## threefold-coordinated F in 2.1 nm HfO₂ on 1.6 nm SiO₂ with a +0.25 V dipole
HSE06 trap levels in a Markov noise model with charge-sheet steps results
log10 of the random telegraph noise in µV: 1.95